DFT results

With HSE06 on r2SCAN geometries, we obtain for Tl-substituted 3C-SiC (F-43m) at a doping level of 3.0×10²¹ atoms/cm³ (6.25% of C lattice positions) (periodic dopants in charge state q = 0, undoped lattice parameters from r2SCAN, w/o SOC) (remark: not checked against measurements; the valence band edge is ill-defined) a calculated centre of gravity of the lowest impurity band in the gap above the valence-band edge of 1.38 eV, a calculated impurity band bottom of the lowest in-gap band, above the VBM of 1.12 eV, a calculated upper edge of the lowest in-gap impurity band above the VBM of 1.67 eV, a lowest in-gap IB filling of 100 %, a Tl-projected weight of the lowest gap impurity band of 29 % and a weight on atoms neighboring Tl of the lowest impurity band in the band gap of 27 %.

With r²SCAN, we obtain for β-Ga2O3 (space group C2/m) doped with 3.2×10²¹ cm⁻³ Se (5.56% substitution on the O sublattice) (periodic array of neutral dopants, site next to 3 Ga (1 tetrahedral), undoped r2SCAN lattice, no SOC) (remark: not checked against measurements; the valence band edge is ill-defined) a calculated centre of gravity of the lowest impurity band in the gap above the valence-band edge of 0.14 eV, a calculated impurity band bottom of the lowest in-gap band, above the VBM of -0.34 eV, a calculated upper edge of the lowest in-gap impurity band above the VBM of 0.50 eV, a lowest in-gap IB filling of 100 %, a Se-projected weight of the lowest gap impurity band of 26 % and a weight on atoms neighboring Se of the lowest impurity band in the band gap of 11 %.